Computed values

Ni(CH3N(CH3)CH2C(CH3)O)(dmap) adsorbed on Si-terminated NiSi2(111), dmap: 1-dimethylamino-2-propoxide / rev-vdW-DF2 / shortest interfacial Ni–Si bond, adsorbate Ni to surface Si: 2.26 Å / shortest Ni_ads–Ni_surf distance: 2.46 Å / shortest interfacial O–Si bond, adsorbate O to surface Si: 1.67 Å / shortest interfacial C–Si bond, adsorbate C to surface Si: 2.05 Å / shortest interfacial N–Si bond, adsorbate N to surface Si: 2.09 Å / longest C–C bond in the adsorbed species: 1.54 Å
Si2N2O glass, reaction Si-O + H2 → Si-H + H-O of one molecule with one Si-O bond, attack on Si bonded to 3 O and 1 N, cleaving one typical 1.6 Å bond to O that bridges 2 Si at 145° / rev-vdW-DF2 on r2SCAN+rVV10 geometries (remark: barely checked against measurements; a learned potential made the glass; other bonds change too; probably about 0.2 eV too low, to judge by coupled cluster on molecules; the attacked bond doesn't fully break) / TS energy (relative to the isolated molecule and bare glass): 2.85 eV / activation energy relative to the molecule's lowest-energy state next to the bond: 2.90 eV
reaction SiCl2I2(a) → SiCl2I(a) + I(a) on RhSi(011) in the MnP structure with Si termination (axes b < a < c) / harmonic transition-state theory on optB88-vdW//rev-vdW-DF2 (remark: the same calculation in rev-vdW-DF2 missed its lab check on barriers) / log10 of the forward rate constant in s⁻¹ at 200 °C: 11.2 / log10 of the forward rate constant in s⁻¹ at 300 °C: 11.4 / log10 of the forward rate constant in s⁻¹ at 400 °C: 11.6 / log10 of the reverse rate coefficient in s⁻¹ per surface site at 300 °C, for unit coverages of the reacting species: -0.8 / log10 of the reactive sticking probability at 300 °C: 0.0
gas-phase protolysis Ir(MeCp)(cod) + HCl → Ir(cod)Cl + MeCpH, MeCpH: 1-methylcyclopentadiene, cod: 1,5-cyclooctadiene / ωB97X-D3(BJ) / length of the reacting Ir–C bond in the first reactant: 2.20 Å / BO_Mayer(Ir–C) of the reacting bond in reactant 1: 1.95 / net charge on the Ir atom in reactant 1 by Hirshfeld partitioning: 0.19 e / d(H–Cl) of the reacting bond in the second reactant: 1.28 Å / BO_Mayer(H–Cl) of the reacting bond in reactant 2: 0.99
free pair of neutral helium and sulfur atoms, spin treatment: unrestricted, state: lowest found / scalar-relativistic r2SCAN / spin-squared expectation value ⟨S²⟩ at 0.25 Å: 0.00 / spin-squared expectation value ⟨S²⟩ at 0.3 Å: 0.00 / spin-squared expectation value ⟨S²⟩ at 0.35 Å: 0.00 / spin-squared expectation value ⟨S²⟩ at 0.4 Å: 0.00 / spin-squared expectation value ⟨S²⟩ at 0.45 Å: 0.00 / spin-squared expectation value ⟨S²⟩ at 0.5 Å: 0.00
F on O's site in amorphous InGaZnO4 (cooled at 3 K/ps) / HSE06 (relaxed in HSE06) (remark: a learned potential made the glass; not checked against measurements) / site-to-site spread (1σ) in the reaction energy of filling V_O from ½F2 (empty q = 0, filled q = +1, E_F at the CBM): 0.40 eV / site-to-site spread (1σ) in the reaction energy of filling V_O from ½F2 (empty q = +2, filled q = +1, E_F at the CBM): 0.69 eV
F⁻ attack on Si(SiH3)F2–H (molecular model of silicon) in water with rupture of the Si–H bond, 3 extra explicit H2O, [etchant] = 1 M, associative pathway / ωB97M-V/SMD//B3LYP-D4 (remark: this method missed its lab check) / gas-phase electronic energy component of the Gibbs free energy of activation at 25 °C: 134.6 kJ mol⁻¹ / continuum solvation component of the Gibbs free energy barrier at 25 °C: -45.4 kJ mol⁻¹ / ZPE correction to the activation free energy at 25 °C: -1.2 kJ mol⁻¹ / thermal enthalpy contribution to ΔG‡ at 25 °C: -4.4 kJ mol⁻¹ / activation entropy term −TΔS‡ at 25 °C: 9.1 kJ mol⁻¹
the aqueous cleavage of the Si-N bond of Si(NH2)3-NH2 (a cluster model of silicon nitride) by water (helped by H3PO4), 3 further explicit waters, etchant at 1 mol/L, associative path / PBE0-D3(BJ)/SMD//B3LYP-D4 (remark: this method missed its lab check; in ωB97M-V/SMD it lies below a neighboring minimum, so is no barrier from that side) / Gibbs energy ΔG of transition state 3 (involving 2 hydrogen transfers) at 25 °C referenced to the reactants at infinite separation: -29.1 kJ mol⁻¹
Si(111) surface with each topmost Si atom bonded to one H atom, etch step (*Si)3SiBr + HBr(g) → (*Si)2SiBr2 + *SiH (HBr breaking the Si-Si back bond), 1.15 nm² slab model / r2SCAN+rVV10 (remark: not checked against measurements) / initial-state adsorption energy E_ad (negative for binding): -0.19 eV
the gas-phase reaction Pt(iPr-fmd)2 → Pt(iPr-fmd) + iPr-fmd, iPr-fmd: N,N'-diisopropylformamidinato / a collision-limit estimate on PBE0-D3(BJ) (remark: not checked against measurements) / common logarithm of an upper bound on the high-pressure-limit rate constant in s⁻¹ at 200 °C: -26.6 / common logarithm of an upper bound on the high-pressure-limit rate constant in s⁻¹ at 300 °C: -18.1 / common logarithm of an upper bound on the high-pressure-limit rate constant in s⁻¹ at 400 °C: -12.1
(101)-oriented α-cristobalite SiO2 with a single-silanol surface concentration of 4.9 × 10¹⁴ cm⁻², N atom (in C9H17N2O3Zr; bonded to 2 C and Zr; accepting an H bond from O; one of 2 alike) of the adsorbed product of the step O-Zr(C5H5)(NMe2)2* + O3 → O-Zr(C5H5)(NMe2)(NMeCH2-OOOH)* (earlier: ZrCp(NMe2)3 binds at O-H and loses NMe2 as HNMe2), adsorption density 0.61 nm⁻² / PBEsol ΔSCF on r2SCAN+rVV10 geometries (remark: its lab check passed, but had no case like this; the product may have lower forms) / E_B(N 1s) (adsorbate-free surface E_vac = 0, calibrated to one experimental line): 403.86 eV
fluorinated wurtzite ZnO(10-10), with 11.9 F per nm², reaction Zn* + 2 F* + 2 THF(g) → Zn vacancy + ZnF2(THF)2(g) at a top Zn atom (originally bonded to 4 F and 1 O), 1.34 nm² cell / rev-vdW-DF2//r2SCAN+rVV10 (remark: not checked against measurements; the surface is metastable, as it has a lower form) / ΔE_overall per atom removed: 0.83 eV
*Al(CH3)2Cl2 + *RhCl2 → *Al(CH3)Cl2 + *Rh(CH3)Cl2 on the mixed Al/Rh-terminated RhAl(110) surface / RPBE//rev-vdW-DF2 (remark: a lower path, on which other bonds change too, may exist) / reaction barrier referenced to the separately adsorbed reactants: 1.23 eV
an isolated pair of neutral B and Na atoms, lowest electronic state found, relative to the separate atoms / scalar-relativistic CCSD(T) (remark: not checked against measurements) / E_int at R = 0.6 Å: 101.8 eV / E_int at R = 0.7 Å: 60.41 eV / E_int at R = 0.8 Å: 37.65 eV / E_int at R = 0.9 Å: 24.77 eV / E_int at R = 1 Å: 17.13 eV / E_int at R = 1.1 Å: 12.31 eV
Co(0001) (clean surface), tricarbonyl(trimethylenemethane)ruthenium adsorbed on a full inhibitor layer of acetic acid (bound by AcOH → C2H3O2* + ½ H2; 6.8 per nm²), less one molecule per cell,, supercell area 1.47 nm², p_gas = 10 Pa / transition-state theory on r2SCAN+rVV10 (remark: not checked against measurements; with estimated vibrations) / common logarithm of the fraction of sites occupied by the intact molecule at equilibrium at 250 °C, disregarding reactions: -9.6
2H-aluminum nitride, nitrogen vacancy (VN), charge 0, spin 1/2, about Cs symmetry, nucleus: Al with 3 N at 1.88 to 1.90 Å, with the most spin / PBEsol on HSE06 geometries (remark: the isotropic part lacks core polarization) / ²⁷Al isotropic hyperfine coupling constant: 194 MHz / axial part b of the aluminum-27 hyperfine interaction (A∥ = A_iso + 2b): 14.2 MHz
bare Cu(111) slab, O atom (bonded to H and C) of intact adsorbed CF3COOH, adsorption density 1.14 nm⁻² / r2SCAN on r2SCAN+rVV10 geometries / net Bader charge of the oxygen atom in the ground state: -1.21 e / final-state partial charge on O from Bader analysis, including the charge of the core hole: -0.79 e / Bader electrons gained by the adsorbate upon core-hole creation (overestimates the charge transfer): 0.72
β-Si3N4 (P63/m), P on Si's site next to P on Si's site, charge +1, spin 1/2, about C1 symmetry, nucleus: Si with 4 N at 1.72 to 1.73 Å, 2.89 Å from the atom with the most spin / r2SCAN on HSE06 geometries (remark: this charge is never the stable one; the isotropic part lacks core polarization) / ²⁹Si a_iso: -78.4 MHz / b(²⁹Si) (A∥ = a + 2b): -5.16 MHz
W(110) (clean surface), MoCl5 adsorbed on a full inhibitor layer of trimethoxy(propyl)silane (bound by Si(nPr)(OMe)3 → SiC5H13O2* + CH2O* + ½ H2; 2.0 per nm²), slab cell with a surface area of 1.48 nm² / rev-vdW-DF2//r2SCAN+rVV10 (remark: not checked against measurements; the reference layer relaxed to a lower form) / adsorption energy for molecular (undissociated) adsorption, negative if favorable: -2.38 eV
an isolated pair of neutral Se and Rh atoms, lowest electronic state found, spin-unrestricted / scalar-relativistic r2SCAN / spin-squared expectation value ⟨S²⟩ at 0.3 Å: 1.77 / spin-squared expectation value ⟨S²⟩ at 0.35 Å: 0.75 / spin-squared expectation value ⟨S²⟩ at 0.4 Å: 0.75 / spin-squared expectation value ⟨S²⟩ at 0.45 Å: 0.76 / spin-squared expectation value ⟨S²⟩ at 0.5 Å: 0.76 / spin-squared expectation value ⟨S²⟩ at 0.6 Å: 0.76
a-Ga-Zn-O (cation ratio Ga:Zn = 1:2), O atom (bonded to 1 Ga and 2 Zn at 1.83 to 1.97 Å), defect-free quenched configuration #1 / r2SCAN with semicore states (remark: such values missed their lab check; a learned potential made the glass) / ¹⁷O NMR quadrupolar coupling parameter C_Q: 3.77 MHz
ZrO2:Ge (polar orthorhombic, Pca2_1) with Ge on 3.12% of cation sites and 3.12% of O sites vacant, the vacancies uncompensated, 0 GPa, one Zr31GeO62 quasirandom supercell, spatially uniform +P to −P switching, tetragonal pathway / r2SCAN (remark: the same calculation in r2SCAN+rVV10 missed its lab check; real films switch at far lower fields) / forward-switching intrinsic E_c, from the steepest gradient of the energy–polarization path: 8.1 MV/cm / intrinsic coercive field from max. dE/dP along the path, backward switching: 4.9 MV/cm
ordered Mg0.5Cd0.5Ag (Fm-3m, no. 225), r²SCAN geometry / r2SCAN + Boltzmann transport with a constant mean free path (remark: this method missed its lab check) / initial slope dρ_H/dB of the ordinary Hall resistivity at 295 K (negative if electron-like): 0.598 ×10⁻¹⁰ m³/C
vacuum-separated ZrO2 (010) slab containing 6 cation planes and constructed from the antipolar orthorhombic structure (space group Pbca), indexed using lattice parameters 10.1, 5.3 and 5.1 Å, applied biaxial strain of -3%, nothing adsorbed / r2SCAN+rVV10 (remark: not checked against measurements) / average bond length d_avg of surface O coordinated to 2 metal atoms: 2.00 Å / average Bader charge of 2-fold coordinated surface O: -1.27 e / average bond length d_avg of surface O coordinated to 3 metal atoms: 2.05 Å / average Bader charge of 3-fold coordinated surface O: -1.30 e / average bond length d_avg of surface O coordinated to 4 metal atoms: 2.21 Å / average Bader charge of 4-fold coordinated surface O: -1.34 e